Simulation summary

formula  symmetry  method  remark  enthalpy of mixing ΔH$_{mix}$ from the I$\bar{4}$ end members Ag$_{2}$GaAlO$_{4}$ and Na$_{2}$GaAlO$_{4}$ [meV atom⁻¹]
AlGaAgNaO$_{4}$  I$\bar{4}$  RPA@r2SCAN  doubtful: it includes the strain energy of another functional's geometry  11.64